HSE06 hybrid DFT predicts that CuPt-ordered As₂GaIn (under biaxial strain of +0.5% in the (0001) plane) has a calculated band gap of 0.20 eV. In experiments on unstrained Ga0.5In0.5As (alloy, F-43m), the band gap is 0.81 eV.
DFT (PBE) gives AgAl₂Co in P4/mmm a density of states within about 0.2 eV of the Fermi level of 0.308 states/eV per atom, a mean Fermi velocity of 6.773 10⁵ m/s, a spin polarisation near the Fermi level of 12.53 % and a largest spin moment on one atom of 0.556 μB.
DFT (PBEsol) gives a sheet of LaOCl a mean distance to the nearest neighbour of 2.608 Å, a height between the outermost atoms of 5.346 Å, a lattice constant a of 3.959 Å and a mean distance from the La site to its 4 nearest neighbours of 2.343 Å.
PBE+U predicts that CrFeO₄Sr in Cmc2₁ has a calculated gap between filled and empty bands at the mesh's k-points, which can be wider than the band gap (0 if under 0.1 eV) of 1.57 eV.